Calculated properties

With LAK on r²SCAN geometries, we obtain for an O atom (bonded to 3 In and 1 Ga; to 2 In and 1 Ga without the defect; 3.60 Å from the defect) at interstitial H (charge +1; as a hydroxyl; nearest metals In at 2.7 Å, Zn at 2.8 Å, In at 2.8 Å, In at 3.1 Å and In at 3.1 Å) in a-InGaZnO₄ (cooling rate 270 K/ps) (remark: such values missed their lab check; a learned potential made the glass; includes a lasting rearrangement of the glass) a ¹⁷O quadrupole coupling constant (C_Q) of -2.85 MHz.